DFT results

bare InN(10-10), neutral Ca atom on In's site, 1.61 nm² cell by r2SCAN+rVV10 -> net atomic charge of Ca from Bader analysis, top layer 1.53 e, QTAIM charge of the Ca atom in the second atomic layer 1.48 e, third-layer Ca Bader charge 1.47 e, q(Ca), Bader, 4th atomic layer 1.48 e, Bader charge of the Ca atom in the sixth atomic layer 1.47 e